{"formula": "N(CH₃)₃/Rh(111)", "xc": "RPBE//rev-vdW-DF2", "remark": "the same calculation in rev-vdW-DF2 missed its lab check", "adsorption energy (negative if bound) [eV]": -0.10, "formation energy (against CH4(g), NH3(g) and H2(g)) [eV]": 3.06}
{"formula": "aqueous cleavage of the Al-O bond of Al(OH)2(H2O)-OSi(OH)3 (a cluster model of a silicate of Al) by HO2⁻ (keeping its O-O bond)", "case": "1 M etchant, 3 more waters treated explicitly, bond from the metal to the incoming group forms first", "xc": "ωB97M-V/C-PCM//B3LYP-D4", "remark": "this method missed its lab check; the metal has fewer neighbors than in many solids, so may react far more easily than its film; the metal may hold too few waters; ωB97M-V's barriers on metals are below measured ones; forms with a further bridge, which can be much lower, were left out", "Gibbs energy barrier at 25 °C (largest rise from the reactants or any minimum reached first) [kJ/mol]": 68.7, "log10 of the Eyring rate per bond in s⁻¹ (25 °C, 1 mol/L of etchant)": 0.8}
{"formula": "gaseous ZnEt(nBu)", "case": "name: butyl(ethyl)zinc", "xc": "PBE0-D3(BJ)//ωB97X-D3(BJ)", "vertical ionization energy [eV]": 8.31}
{"formula": "antiparallel bilayer of GaSe-type AlTe on InSe sliding from AbbA BaaB to AbbA CbbC stacking", "case": "stacking listed bottom to top, anions in uppercase, layers strained to a common in-plane lattice constant", "xc": "DFT (LDA)", "remark": "not checked against measurements; the LDA lacks long-range dispersion", "interlayer binding energy (in AbbA CbbC stacking) [meV/Å²]": 10.05}